{"compound": "Au2Pd5Y", "space_group": "I4/mmm, No. 139", "method": "DFT (r2SCAN)", "elastic shear modulus [GPa]": 46, "modulus of elasticity [GPa]": 126}
{"compound": "RhCaSb", "space_group": "Pnma, No. 62", "system": "compare: mixture", "method": "RPBE against the same mixture relaxed again", "RPBE energy relative to the mixture of competing phases [meV atom⁻¹]": 5}
{"compound": "Cu9Ag", "space_group": "C2/m", "system": "slab: large", "method": "DFT (r2SCAN)", "*H2O adsorption energy ΔE from r2SCAN [eV]": -0.48, "*NH3 adsorption energy ΔE from r2SCAN [eV]": -0.76, "H2O adsorption energy minus NH3 adsorption energy with the r2SCAN meta-GGA functional [eV]": 0.277}
{"compound": "CeCo4B4-type Rh4YB4", "method": "DFT (r2SCAN)", "elastic shear modulus [GPa]": 103, "modulus of elasticity [GPa]": 270}
{"compound": "Cu2HgSiS4", "space_group": "Pmn21", "method": "derived from a search for surface states (r²SCAN+rVV10)", "remark": "may differ on a face or cut of like energy", "semilocal Eg(surface)/Eg(bulk) [%]": 100}
{"compound": "Ag2Te4O11", "space_group": "P-1, No. 2", "method": "hybrid DFT (HSE06)", "density of states effective mass for electrons mde with the HSE06 hybrid functional [mₑ]": 1.03, "HSE06 Fermi surface complexity factor for electrons": 1, "HSE06 conduction-band effective mass in the light-mass direction [mₑ]": 0.68, "HSE06 electron effective mass along the heaviest direction [mₑ]": 1.67, "min[E_CB2(k) − E_CB1(k)] for k near the CBM (HSE06) [eV]": 0.81, "assured electron complexity factor (HSE06)": 1}
{"compound": "SnSrS3", "space_group": "Pnma, No. 62", "method": "DFT (r2SCAN)", "elastic shear modulus [GPa]": 30, "modulus of elasticity [GPa]": 76}
{"compound": "Co4Fe5Ge", "space_group": "R-3m, No. 166", "method": "DFT (r2SCAN)", "bulk modulus [GPa]": 207}
{"compound": "PdIr5", "space_group": "Cmmm, No. 65", "system": "(131)-oriented surface", "method": "DFT (r2SCAN)", "remark": "on (131), next to Ir", "DFT-r2SCAN reaction barrier for H2O dissociation from the adsorbed molecular precursor [eV]": 0.63, "dissociative adsorption barrier of gas-phase H2O (r2SCAN) [eV]": 0.15, "adsorption energy ΔE_ads of H2O dissociated into neighboring fragments, calculated with r2SCAN [eV]": -0.32, "DFT-r2SCAN transition-state energy for bond cleavage in H2O [eV]": 0.153}
{"compound": "famatinite-type Ga3InP4", "space_group": "I-42m, No. 121", "system": "(103)-oriented surface", "method": "DFT (r2SCAN)", "surface energy σ [J/m2]": 0.99}
{"compound": "Bi4Te3Se3", "space_group": "R3m, No. 160", "method": "HSE06+D3", "net spin moment [μB per atom]": 0.00}
{"compound": "Rh7Ba8SbF40", "space_group": "P-1, No. 2", "method": "DFT (r2SCAN)", "bulk modulus [GPa]": 54}